DFT results

RPBE predicts that C diffusion along the Σ13 (31-40)[0001] symmetric tilt grain boundary in hcp Ru (remark: the same calculation in r2SCAN missed its lab check) has an E_seg relative to the most stable bulk Ru site (negative = bound) of -1.06 eV. PBEsol gives H diffusion along the coincidence interface of Ru(0001) with N-terminated wurtzite AlN(000-1) (matched at 4:3 surface cells, rotated by 30°, AlN strained by 0.5% and 0.5%) (remark: the same calculation in r2SCAN missed its lab check; an idealized interface) an E_seg relative to the most stable bulk Ru site (negative = bound) of 0.02 eV. RPBE predicts that Ga transport along the coincidence interface of Ru(0001) with TiN(111), Ti-terminated (coincidence-site match of 16:13 surface cells, θ = 13.9°, TiN strain 0.3%, 0.3%) (remark: the same calculation in r2SCAN missed its lab check; an idealized interface) has an E_seg relative to the most stable bulk Ru site (negative = bound) of -0.49 eV.